{"compound": "orthorhombic PtPdCo2 intermetallic", "space_group": "Pmmm", "method": "DFT (PBE)", "net magnetization [μ_B/atom]": 1.14}
{"compound": "BaMn2Sb2", "space_group": "I4/mmm", "system": "(101) surface, 8.4 Å film", "method": "r2SCAN meta-GGA", "remark": "not the ground state", "net magnetization [μ_B/atom]": 1.34}
{"compound": "chromium", "system": "film, in (001) orientation,, ≈10 Å thick, Cr → Mn substitution at the outermost Cr sites", "method": "DFT (PBEsol)", "remark": "doubtful", "net magnetization [μ_B/atom]": 0.80}
{"compound": "KCuBi2O6", "space_group": "R32", "method": "DFT (PBEsol)", "net magnetization [μ_B/atom]": 0.00}